DFT results

## RbK₂LuBr₆ [#146]
HSE06 hybrid DFT results
mean atomic volume: 40.2 Å³/atom